First-principles data

formula, space group, case, functional, remark, result
In2TeSe, P-6m2, -, r2SCAN, -, shear modulus 11 GPa; Young's modulus 26 GPa
Cu4Sn7S16, R-3m, -, r2SCAN+rVV10, -, mean surface energy of the equilibrium shape 0.31 J/m²; share of the equilibrium shape on its main form of face 67 %; flatness of the equilibrium shape 4.026; elongation of the equilibrium shape 1; sphericity of the equilibrium shape 0.67; formation energy of a 5 nm particle -0.410 eV per atom
AgCd2GaSe2S2, Cm, -, r2SCAN+rVV10, -, bulk modulus 52 GPa
HfTiW4, F-43m, (311) surface, r2SCAN, "on the second side of (311), O next to Hf, H to Hf and W", barrier to splitting adsorbed H2O in r2SCAN 0.24 eV; transition-state energy for splitting H2O in r2SCAN -0.888 eV
Sr2Pt2In, C2/c, -, r2SCAN+rVV10, -, magnetic moment 0.0 μB/atom
AuZn, P63/mmc, -, r2SCAN, -, magnetic moment 0.0 μB/atom
Ti2NbSi, Cmcm, -, PBEsol, -, magnetic moment 0.0 μB/atom
Ba4Bi3, I-43d, -, r2SCAN+rVV10, -, magnetic moment 0.0 μB/atom
Tb(SeO3)Br, Pnma, -, G0W0@r2SCAN, 4f levels left out, computed band gap by G0W0 6.90 eV
Ge2TeS, P21/m, (100) surface, r2SCAN+rVV10, -, surface energy 0.2 J/m2
YZrRu2, P4/mmm, (114) surface, PBEsol, -, work function 3.5 eV
W23Rh48Si, Pm, -, r2SCAN, -, density 14.89 g/cm³; energy above competing phases 18 meV/atom; cohesive energy 6.50 eV/atom; states at Fermi level 0.40 per eV per atom
Li16Mn7HfTe8O48, R3, -, r2SCAN+U, -, formation energy -1.8 eV/atom
Fe5Ni2, I4/mmm, -, r2SCAN, the magnetic order is undecided, largest atomic moment 2.97 μB; magnetisation 2.19 T; size of the spin polarisation at Fermi level 67 %; lead of parallel spins over the best other order 3 meV per magnetic atom
Ba2O, R-3m, -, r2SCAN+rVV10, the magnetic order is undecided, magnetic moment 0.1 μB/atom
AlSiCN, P3m1, -, HSE06, without LO-TO splitting, highest zone-center phonon 814 cm-1